1. gaseous Ru(OAc)2⁺, cation of: bis(acetato)ruthenium: ωB97M-V//ωB97X-D3(BJ) ground-state spin multiplicity 4